First-principles data

Crystal & Space group & Case & Method & Remark & Result \\
\hline
single Ru atom adsorbed on the Cu(100) surface at a biaxial tensile strain of 3% & - & - & RPBE & the same calculation in r2SCAN+rVV10 missed its lab check on metal adatoms; the adatom is metastable, as it's lower once it enters or rearranges the surface & ΔE$_{ads}$ from the free atom (negative = exothermic) -3.283 eV \\
Si(111), with one H on each top Si atom & - & etch step (*Si)3SiH + Br2(g) → (*Si)2SiHBr + *SiBr (Br2 breaking the Si-Si back bond), 1.15 nm² cell & rev-vdW-DF2//r2SCAN+rVV10 & not checked against measurements; a ligand bridges two atoms, which the equation doesn't show; other bonds change too & energy change from the separated reactants to the product 0.21 eV \\
NiSi & Pnma, #62 & free-standing 3.06 nm thick (001) film, 44 atomic layers, both faces Si-terminated and cut 0.59 Å above the next Ni layer, 300 K, current along [100] & RPBE on rescaled r2SCAN geometries & not checked against measurements; a slightly lower magnetic state may exist & width-normalised Sharvin conductance G$_{Sh}$/W 21.1 G₀/nm; area-specific ballistic conductance G$_{bal}$/A 0.524 ×10¹⁵ S/m²; conductance per unit cross section relative to bulk in the ballistic limit 0.822; ratio of electrical conductivity to that of the bulk for a common constant relaxation time 0.686 \\
single gas-phase pair of neutral Si and Mn atoms & - & lowest electronic state found, spin-unrestricted & scalar-relativistic r2SCAN & - & mean-square total spin ⟨S²⟩ at a distance of 0.45 Å 0.76; mean-square total spin ⟨S²⟩ at a distance of 0.5 Å 0.76; mean-square total spin ⟨S²⟩ at a distance of 0.6 Å 0.76; mean-square total spin ⟨S²⟩ at a distance of 0.7 Å 0.76; mean-square total spin ⟨S²⟩ at a distance of 0.8 Å 0.76; mean-square total spin ⟨S²⟩ at a distance of 0.9 Å 0.76 \\
amorphous Ga2O3 & - & O atom (neighbours Ga at 1.84 Å (which has 5 O), Ga at 1.85 Å (3 O), Ga at 1.90 Å (5 O); 2.99 Å from the defect) at interstitial H (charge -1; as H on metal; nearest metals Ga at 1.5 Å, Ga at 2.7 Å, Ga at 2.9 Å, Ga at 3.1 Å and Ga at 3.4 Å) & HSE06 on r2SCAN geometries & such values missed their lab check; a learned potential made the glass; usually not the lowest form at this charge & ¹⁷O quadrupolar coupling constant C_Q 4.71 MHz; η$_Q$ 0.44 \\
a-Si$_3$N$_4$ with an areal density of 4.3 per nm² for NH$_2$ and 4.3 per nm² for NH & - & reaction toluidine → C7H8N* + H* (by N-H scission, opening one of the surface's Si-N bonds; toluidine = p-toluidine), 1.16 nm² cell & r2SCAN+rVV10 & one patch of a glass that a learned potential made; the slab has a lower form & partial charge of the reacting Si atom at the transition state from Bader analysis 3.12 e; partial charge of the reacting H atom at the transition state from Bader analysis 0.46 e \\
SiCl* → Cl* + Si* on Mo(110) & - & - & optB88-vdW//rev-vdW-DF2 & the same calculation in rev-vdW-DF2 missed its lab check; the saddle is mainly another motion than the bond's breaking & energy barrier for the surface reaction from the adsorbed initial state 0.37 eV \\
one N atom replacing one O atom in amorphous In-Ga-Zn oxide (In:Ga:Zn atomic ratio 1:1:4) & - & at an O site originally bonded to Zn at 1.87 Å, Zn at 1.92 Å, Zn at 1.93 Å, In at 2.24 Å, Fermi level at the conduction band minimum, against ½N2 and ½O2 & DFT (r2SCAN) & a learned potential made the glass; not checked against measurements, and a related check on crystals missed; one site in one model; in a larger cell the conduction band may take its electrons & E^f (q = -1) 4.40 eV \\
GaN & F$\bar{4}$3m, #216 & twin lamella three spacings thick on (111), both faces together & LDA on r2SCAN geometries & - & change in electron potential energy across the fault in the direction of the cation face 0.160 eV \\
wurtzite-type Al$_{0.67}$Sc$_{0.33}$N with boron substituted on 8.33% of the cation sites & - & (0001) film at 0% biaxial strain, one quasi-random Al28Sc16B4N48 cell & DFT (LDA) & not checked against measurements & stiffened longitudinal acoustic velocity along c 7.94 km/s \\
amorphous multicomponent oxide with In, Ga and Zn cations in a mole ratio of 4:2:3 & - & O atom (bonded to 2 In and 1 Ga; 2.50 Å from the defect) at interstitial H (charge +1; as a hydroxyl; nearest metals Zn at 2.5 Å, In at 2.6 Å, Ga at 2.6 Å, In at 3.3 Å and Ga at 3.4 Å) & HSE06 on r2SCAN geometries & such values missed their lab check; a learned potential made the glass; includes a lasting rearrangement of the glass & ¹⁷O quadrupolar coupling constant C_Q 5.06 MHz \\
an adatom of Cl on free-standing monolayer PdSe2 (pentagonal) & - & - & r2SCAN+rVV10 & such values missed their lab check & (+/0) thermodynamic transition level above the valence band edge -0.22 eV; (+/0) thermodynamic transition level below the conduction band edge 1.83 eV; position of the +1/0 defect transition level relative to E$_{vac}$ -5.84 eV; (0/−) thermodynamic transition level above the valence band edge 1.08 eV; (0/−) thermodynamic transition level below the conduction band edge 0.54 eV; position of the 0/-1 defect transition level relative to E$_{vac}$ -4.54 eV \\
bare RuAl(110) & - & C atom (bonded to 3 H and N; C-N 1.47 Å; one of 6 alike) of intact adsorbed Ti(NMe2)4, coverage 1.00 per nm² & RPBE ΔSCF on r2SCAN+rVV10 geometries & not checked against measurements & C 1s BE shift vs. C bonded to 3 H and N in Ti(NMe2)4(g) (adsorbate-free surface WF added) -0.83 eV \\
thermal ALD of PtSi on Si-terminated PtSi(011) (axes b < a < c) from Pt(CH3)2(cod), then SiH3Cl & - & doses: 10 Pa for 2 s then 100 Pa for 10 s, with 5 s purges, cod: 1,5-cyclooctadiene & a mean-field microkinetic model on optB88-vdW//rev-vdW-DF2 (worse than guessing on published processes) & this model missed its lab check; growth from the precursor alone may be false; the model has no sink for the precursor's carbon, so any that stays limits growth; some by-products' volatility is assumed; saturation is unsure, as dense layers rebuild the surface; no growth of PtSi, with solid SiC favoured; that may be false, as this functional puts deposition too far uphill & net Pt gain per ALD cycle at a substrate temperature of 100 °C 0.00 atoms/nm²; net Si gain per ALD cycle at a substrate temperature of 100 °C 0.00 atoms/nm² \\
gas-phase reaction Ir(Me-amd)(C2H4)2 → Ir(Me-amd)(C2H4) + C2H4 & - & Me-amd: N,N'-dimethylacetamidinato & PBE0-D3(BJ) & not checked against measurements & BDE_298 213.4 kJ/mol; reaction entropy ΔS$_r$ (298 K, 1 bar) 174 J/(mol K) \\
the CsCl-type RuSi(110) / 6.7 O atoms per nm² / CsCl-type RuSi(110) junction & - & listed from the bottom up, close-packed rows parallel & LAK + Landauer transport & the same calculation in r2SCAN missed its lab check on sharp joins of pure metals; an idealized interface; a lower structure may exist & ASR (area-specific resistance) 7.84 fΩ m²; R̄ 77.2 %; area-normalised Landauer conductance, G/A 0.09846 ×10¹⁵ S/m² \\
borophosphosilicate glass with three B and two P to 14 Si (modelled as Si28B6P4O75) & - & reaction P-O + HF → P-F + H-O of one molecule with one P-O bond, at one 1.56 Å bond picked as typical, with the attacked P bonded to 4 O, and the leaving O to 1 P and 1 Si at an angle of 134° to the bond, at the transition state & r2SCAN+rVV10 & the glass is a bond-switching model; the highest of 2 saddles; the H passes by way of another atom; a higher saddle may lie on the way & imaginary-mode wavenumber with the rest of the host held rigid 787 cm-1; separation between the P under attack and the departing O 2.18 Å; d(P–F) between the attacked atom and the F from the molecule 1.54 Å; F–H distance (F from the molecule, H the transferred atom) 2.68 Å; d(O_leaving–H_transferred) 1.25 Å \\
amorphous InGaZnO$_4$ with a low mass density of 5.24 g cm⁻³ & - & O atom (neighbours Ga at 1.87 Å (which has 4 O), Zn at 2.08 Å (4 O), Zn at 2.13 Å (4 O), In at 2.19 Å (6 O)), defect-free, quenched sample 2, 1 eV broadening, energy scale calibrated to ZnO's measured peak & r2SCAN with half a core hole & such values missed their lab check; a learned potential made the glass & oxygen K-edge photoabsorption onset (defined by σ reaching 0.25 Mb) 532.20 eV; absorption-weighted mean photon energy ⟨E⟩ at the O K edge from 528 to 548 eV 538.69 eV; energy of the 1st of 3 peaks in the oxygen K-edge X-ray absorption spectrum 534.5 eV; O K-edge XAS peak position (peak 2 of 3) 537.0 eV; position of the 3rd of 3 oxygen K-edge X-ray absorption peaks 539.7 eV \\
(H$_2$)_i in amorphous In–Ga–Zn–O (In:Ga:Zn = 1:1:2) & - & mean over sites beside voids & DFT (r2SCAN) & a learned potential made the glass; not checked against measurements & lowest single-step barrier for H$_2$ → M–H + OH (q = 0) 0.50 eV; lowest E$_m$ (single H$_2$ hop, q = 0) 0.89 eV \\
Al$_2$O$_3$ with an amorphous structure & - & reaction Al-O + H2 → Al-H + H-O of one molecule with one Al-O bond, at one 1.72 Å bond picked for a low transition state, with the attacked Al bonded to 4 O, and the leaving O to 3 Al at angles of 127° and 148° to the bond & r2SCAN+rVV10 & a learned potential made the glass; other bonds change too; the attacked bond doesn't fully break; includes a lasting rearrangement of the glass & ΔE$_{ZPE}$ for the reaction (starting from the free gas and the empty glass) 0.27 eV \\
amorphous multicomponent oxide with In, Ga and Zn cations in a mole ratio of 3:1:1 & - & In atom (with a share of the trapped electrons; neighbours O at 2.10, 2.16, 2.27 and 2.47 Å; nearest metal Zn at 2.61 Å; 3.24 Å from the defect) at interstitial H (charge -1; as a hydroxyl; nearest metals In at 2.7 Å, In at 2.8 Å, In at 2.9 Å, In at 3.0 Å and Zn at 3.1 Å) & DFT (r2SCAN) & not checked against measurements; a learned potential made the glass; metals trap two of the electrons, and in HSE06 such forms are almost never as stable as charge +1; includes a lasting rearrangement of the glass; without the cell's charged background, about 0.2 eV higher per unit of positive charge; with the core hole its sign may differ & initial-state chemical shift of the In 1s binding energy from its mean in the defect-free film 0.15 eV; defect-induced initial-state shift in the In 1s binding energy of the same atom -0.14 eV \\
one arsenic atom incorporated on the aluminum sublattice in the outermost plane of the aluminum-terminated (110) face of Al$_3$Ta & - & - & rev-vdW-DF2 & this method missed its lab check on pure metals & formation energy of substitutional As at the Al site relative to AsH$_3$(g) − 3/2 H$_2$(g) and Al(s) -1.14 eV; impurity segregation energy, E(this site) − E(same site type 5.3 Å deep) -1.19 eV \\
bare monoclinic ZrO2(-111) & - & Si atom (bonded to N and 3 C; one of 2 alike) of intact adsorbed SiMe3(NHSiMe3), coverage 0.75 per nm² & r2SCAN ΔSCF on r2SCAN+rVV10 geometries & not checked against measurements; at best metastable, as a reacted form is lower & core-level Si 2p3/2 binding-energy shift (relative to Si bonded to N and 3 C in gaseous SiMe3(NHSiMe3)) 0.12 eV; initial-state part of the Si 2p3/2 shift (relative to Si bonded to N and 3 C in gaseous SiMe3(NHSiMe3)) 1.15 eV; final-state (screening) part of the Si 2p3/2 shift (relative to Si bonded to N and 3 C in gaseous SiMe3(NHSiMe3)) -1.03 eV \\
cleavage of the Si–O bond by HF in water for the SiF$_3$-OGe(OH)$_3$ cluster model of oxidized SiGe & - & 3 further explicit waters, etchant at 1 mol/L, associative path & LC-ωPBE-D3(BJ)/SMD//B3LYP-D4 & this method missed its lab check & G(reactant complex) − G(separated reactants) at 25 °C 18.1 kJ/mol; ΔG‡(TS1) vs. separated reactants (Si–F formation, 25 °C) 35.0 kJ/mol; free energy of intermediate 1 (adduct) at 25 °C with respect to the separated reactants -7.2 kJ/mol; Gibbs free energy of TS2 (Si–O bond formation with H transfer) relative to the separated reactants at 25 °C 16.8 kJ/mol; relative free energy at 25 °C of the adduct formed as the second intermediate, with the sum of the isolated reactants set to zero -0.7 kJ/mol; ΔG‡ for H transfer via TS3 measured from the separated reactants at 25 °C -0.4 kJ/mol \\
the gas-phase dissociative electron attachment e⁻ + SF3 → SF2⁻ + F & - & - & B2GP-PLYP-D3(BJ)//ωB97X-D3(BJ) & not checked against measurements & reaction threshold energy from thermochemistry at 0 K 0.84 eV \\
gaseous SbCl & - & - & PBE0-D3(BJ) & - & permanent dipole moment 2.01 D; HOMO energy level -6.41 eV; theoretical H-L gap 3.42 eV; vibrational zero-point energy 2.2 kJ/mol; entropy at 298 K and standard pressure 251 J/(mol K); harmonic IR peak position of the most intense band 372 cm-1 \\
α-cristobalite SiO2(101) with 4.9 OCH3 per nm² & - & recoil ejection of O(CH3) from the surface, kick along the outward normal to the group O(CH3) as a whole, which has 1 O-Si bond to the surface and whose O lies 1.83 Å below the highest atom, 1.63 nm² cell at 0 K, one trajectory after a recoil of 7.224 eV & r2SCAN molecular dynamics & - & net spin moment inside the atomic spheres of the O(CH$_3$) at 177.69 fs 0.79 μ_B \\
wurtzite AlN & P6$_3$mc, #186 & beryllium–vacancy defect pair ($\mathrm{Be_{Al}}$–$\mathrm{V_{Al}}$), net spin 1 μB at charge +1 and 0 μB at charge 0, in a metastable form at charge +1 & DD-r2SCAN & the same atoms are lower as another defect; may be a broken-symmetry spin state; the spin is unsure; such values missed their lab check & emission FWHM at 0 K for electron capture in charge state +1 0.49 eV \\
P42/nmc tetragonal ZrO$_2$ containing 9.38% cerium on the metal sites & - & stress-free, one quasi-random Zr29Ce3O64 cell & r2SCAN+rVV10 & - & mean Ce charge state from Bader partitioning, positive for electron loss 2.42 e; mean Zr charge state from Bader partitioning, positive for electron loss 2.70 e; mean O charge state from Bader partitioning, positive for electron loss -1.33 e \\
amorphous multicomponent oxide with In, Ga and Zn cations in a mole ratio of 1:3:2 & - & O atom (of a hydroxyl; neighbours Ga at 1.90 Å (which has 4 O), Ga at 1.96 Å (4 O); H at 0.995 Å; 0.99 Å from the defect) at an O vacancy holding two H (charge +2; as one H on metal and a hydroxyl; the missing O was bonded to 2 In and 1 Ga; nearest metals Ga at 1.9 Å, In at 2.1 Å, In at 2.2 Å, Ga at 3.2 Å and Ga at 3.2 Å) & LAK on r2SCAN geometries & such values missed their lab check; a learned potential made the glass & ¹⁷O quadrupolar coupling constant C_Q 6.16 MHz; η$_Q$ 0.47 \\
pristine W(110) & - & (cyclopentadienyl)tris(dimethylamido)hafnium adsorbed on a full inhibitor layer of trimethylamine (bound by NMe3 → C3H8N* + ½ H2; 3.4 per nm²), 1.48 nm² cell & optB88-vdW//r2SCAN+rVV10 & not checked against measurements & adsorption energy of the intact molecule, negative when bound -0.87 eV \\
third intermediate in the aqueous cleavage of the Si-N bond of Si(NH2)2(OH)-NHSiH3 (a cluster model of silicon nitride) by water (helped by ethylenediamine) & - & 3 further explicit waters, etchant at 1 mol/L, associative path; at this point: adduct & B3LYP-D4/C-PCM & - & Si–N(leaving group) distance 2.028 Å \\